Computed values

GGA-PBE gives a neutral vacancy on the carbon sublattice (V_C) (site 4 of 6) in PbSi5C6 (P3m1) (supercell size: 36 atoms, reference: pure elements) a formation energy E_f of 3.82 eV.

GGA-PBEsol predicts that a neutral vacancy on the fluorine sublattice (V_F) (7-fold site) in CaHfO2F2 (R3m) (supercell size: 24 atoms, reference: pure elements) has a formation energy E_f of 6.48 eV.

PBE+D3 gives a neutral Se vacancy (3-fold site) in Sb2Se2Te (R3m) (under +3% of biaxial strain in the (0001) plane, 35-atom cell, from the pure elements) (remark: doubtful) a formation energy E_f of 1.68 eV.

GGA-PBE gives a neutral antimony interstitial (Sb_i) in CdZrSb2 (P3m1) (supercell size: 36 atoms, reference: pure elements) a formation energy E_f of 0.69 eV.

GGA-PBE predicts that a neutral vacancy on the indium sublattice (V_In) in InGaO3 (P63/mmc) (supercell size: 30 atoms, reference: pure elements) has a formation energy E_f of 8.57 eV.

r2SCAN+rVV10 gives a neutral vacancy on the sodium sublattice (V_Na) in O3-type NaCrS2 (supercell size: 28 atoms, reference: pure elements) (remark: doubtful: it includes the strain energy of another functional's geometry) a formation energy E_f of 3.00 eV.

GGA-PBE predicts that a neutral Al vacancy (6-fold site) in Pt2Al3 (P-3m1) (30-atom cell, Al-rich) (remark: doubtful: it includes the strain energy of another functional's geometry) has a formation energy E_f of 2.17 eV.

GGA-PBE gives a neutral Ga vacancy in AlGaMgO4 (R3m) (28-atom cell, from the pure elements) a formation energy E_f of 8.06 eV.